compound & case & functional & P-Al distance at the transition state (a bond that the reaction forms) [Å] & H-Al distance at the transition state (a bond that the reaction forms) [Å] & P-H distance at the transition state (a bond that the reaction breaks) [Å] & lower bound on the transition state's imaginary frequency [cm-1] \\
\hline
clean AlN(0001) (2×2) Al-adatom surface & reaction PH3(g) → PH2* + H* (dissociative adsorption; PH2 goes to the Al rest atom and H to the Al adatom) at an adatom and the nearest rest atom (bare Al and bare Al), lateral cell size 1.00 nm² & r2SCAN+rVV10 & 2.39 & 2.09 & 1.66 & 869 \\